| formula | space group | case | functional | remark | result |
|---|---|---|---|---|---|
| intermediate in the gas-phase oxidative addition of CH4 to Ru(CH2CHCHCH2)(CO)2 to give RuH(CH2CHCHCH2)(CH3)(CO)2 | - | on the singlet surface, new bonds made with the old ones still present | ωB97X-D3(BJ) | - | entropy at 298 K and 1 bar relative to the separated reactants -123.7 J/(mol K); total Hirshfeld charge on the first reactant's atoms -0.05 e |
| wurtzite GaN | P63mc | Fe on Ga's site next to P on N's site, charge +1, spin 2, about C3v symmetry, nucleus: N with 1 Fe at 1.91 Å and 3 Ga at 1.96 to 1.98 Å, 1.91 Å from the atom with the most spin, mean of 3 alike | r2SCAN on HSE06 geometries | may be spin-contaminated; in a test radical the isotropic part was over 25% off the all-electron value | isotropic ¹⁴N hyperfine coupling a 5.36 MHz; axial ¹⁴N hyperfine coupling b (A∥ = a + 2b) 0.89 MHz |
| an O vacancy with added H and OH near the interface of nitrided SiO2 on the polar faces of 4H-SiC | - | 0.9 Å into the amorphous SiO2 from interface 1, the Si face, (0001), of 4H-SiC against nitrided SiO2 | DFT-HSE06 | one site in one model | net spin moment (charge state +2) 0.00 μB |
| periclase (MgO) | - | Ti(Mg)-V(O) associate, charge -1, spin 3/2, about C4v symmetry, nucleus: Ti with 5 O at 2.23 to 2.36 Å, part of the defect and with the most spin | DFT-HSE06 | transition-metal guests' couplings missed their lab check; the orbital term is left out, and may be large | axial ⁴⁷Ti hyperfine coupling b (A∥ = a + 2b) 1.17 MHz |